Calculated properties

BiSbO4 (space group P1) / r2SCAN+D3(BJ)-ATM / electron effective mass m* 0.99 m0
ordered MgSnS0.5Se1.5 (space group Pmm2) / HISS / electron effective mass m* 0.25 m0
ordered Mg0.8Zn0.2O (space group I4/m) / LDA (VWN) / electron effective mass m* 0.33 m0
BaAu2SnS2Se2 (space group C2) / DFT-r2SCAN / electron effective mass m* 0.40 m0
SrLaS2F (space group P4/nmm) / DFT-r2SCAN / electron effective mass m* 0.48 m0
ordered AgAlSe1.5S0.5 (space group C2) / rMS-RPBEl / electron effective mass m* 0.17 m0
LaHBr2 (space group R3m) / rVV10 / electron effective mass m* 1.63 m0
Ba2AuN (space group R3m) / DFT-PBEsol (remark: doubtful) / electron effective mass m* 0.23 m0
ordered As2Te2Se0.5S0.5 (space group P2/m) / r2SCAN+rVV10 / electron effective mass m* 0.10 m0
Zr2HfS2Se4 (space group P3m1) / rVV10 / electron effective mass m* 0.52 m0
ordered Ga0.25Al0.75As0.75Sb0.25 (space group Amm2) / DFT-r2SCAN / electron effective mass m* 0.09 m0
Ba2Sr2AsBiO (space group Imm2) / DFT-PBEsol / electron effective mass m* 0.19 m0